Ni<sub>3</sub>Co<sub>3</sub>FeMn (Cmmm, #65) by SevenNet-l3i5 (machine-learned potential) → shear modulus (Hill average) 85.01 GPa, Young's modulus (Hill average) 221.5 GPa, highest zone-centre vibration of the computed cell 298.1 cm⁻¹, energy relative to the C2/m order -9.548 meV/atom, Poisson's ratio (Hill average) 0.303, longitudinal speed of sound in a polycrystal 5.843 km/s
InHg<sub>2</sub>NaS<sub>4</sub> (Cm, #8), on the lattice of AgHg2InS4 by DFT (PBEsol) → median energy of the optical transitions 4.365 eV
Al<sub>3</sub>Pt<sub>2</sub> (P-3m1, #164), -2.4% uniaxial strain along [0001] by SCAN → density of states within about 0.2 eV of the Fermi level 0.176 states/eV per atom
lithium pertechnetate (LiTcO<sub>4</sub>) (Cmcm, #63) by DFT (PBEsol) (remark: doubtful) → hole mass (harmonic mean over directions) 1.486 m_e
ErRbS<sub>2</sub> (R-3m, #166) by SOGGA → net magnetic moment 0.8 μB per atom
theta-aluminum oxide, +1.12% shear strain between [100] and [010] by hybrid DFT (HSE06) → calculated band gap 6.6 eV [experiment: unstrained Al2O3 (θ, C2/m): band gap 7.4 eV]
AgCuHgGeSe4 (Ama2) by OFR2 → density of states within about 0.4 eV of the Fermi level 0.415 states/eV per atom
InRuZrSc (P4mm, #99) by PET-MAD-S 1.6 (machine-learned potential) → shear modulus (Hill average) 37.71 GPa, Young's modulus (Hill average) 97.79 GPa, elastic constant C11 189.2 GPa, elastic constant C12 34.89 GPa, elastic constant C13 66.44 GPa, elastic constant C33 73.76 GPa
VZr<sub>3</sub>C<sub>2</sub>P<sub>2</sub> (P-3m1, #164) by hybrid DFT (HSE06) → density of states within about 0.4 eV of the Fermi level 0.310 states/eV per atom
brownmillerite-type In<sub>2</sub>Sr<sub>2</sub>O<sub>5</sub>, -1% uniaxial strain along [010] by hybrid DFT (HSE06) → calculated band gap 2.3 eV
MoSnS<sub>2</sub>Se<sub>2</sub> (Pm, #6) by DFT (r2SCAN) (remark: doubtful: it includes the strain energy of another functional's geometry) → formation energy -0.4 eV per atom
SnInTe<sub>2</sub> (P4/mmm, #123) by hybrid DFT (HSE06) (remark: doubtful: it includes the strain energy of another functional's geometry) → formation energy -0.3 eV per atom
GaZnMg<sub>4</sub> (P4/mmm, #123), +3% uniaxial strain along [100] by DFT (PBEsol) → density of states within about 0.2 eV of the Fermi level 0.386 states/eV per atom, uniaxial stress, positive in tension 1.249 GPa
Sn<sub>2</sub>Ru<sub>2</sub>Sr (I4/mmm, #139) by PBEsol+SOC (remark: doubtful: it includes the strain energy of another functional's geometry) → formation energy -0.2 eV per atom
Rb5LiSbAs (R3m) by DFT (r2SCAN) → volume 39 Å³ per atom
As2InSe4Cl (C2/m) by PET-OMat-S (machine-learned potential) (remark: without LO-TO splitting) → highest zone-center phonon frequency 225 cm⁻¹
TiNi<sub>5</sub>Co (I4mm, #107) by DFT (LDA) (remark: doubtful: it includes the strain energy of another functional's geometry) → formation energy 0.0 eV per atom
Sr2Pd2Ag (C2/c) by rVV10 (remark: doubtful: it includes the strain energy of another functional's geometry) → energy relative to the Immm structure 8.49 meV/atom
BiIn<sub>4</sub> (P-3m1, #164) by PBEsol+D3(BJ) → formation energy 0.0 eV per atom
SnZnCu<sub>2</sub>SSe<sub>3</sub> (P1, #1), -1.5% uniaxial strain along [001] by r²SCAN0 → calculated smallest direct gap 1.776 eV [experiment: Cu2ZnSn(S0.25Se0.75)4 (alloy, kesterite, I-4): optical gap 1.1 eV (film, solar cell absorber, S/(S+Se) ratio by EDS, external quantum efficiency)]
TiCoNi2 (P4/mmm), +2% biaxial strain in the (001) plane by LAK (remark: doubtful) → net magnetic moment 0.2 μB per atom
Pb<sub>2</sub>W<sub>2</sub>S<sub>5</sub>Se<sub>3</sub> (P3m1, #156), at 1.5 GPa by r²SCAN+rVV10 → change in volume -3.793 %
Ir<sub>2</sub>CrTe<sub>4</sub> (C2/m, #12) by PET-OMat-S (machine-learned potential) → volume 24 Å³ per atom
Hg<sub>3</sub>CdZnS<sub>2</sub>Te<sub>3</sub> (Pm, #6), -1% biaxial strain in the (001) plane by Stillinger-Weber (force field) → volume 28 Å³ per atom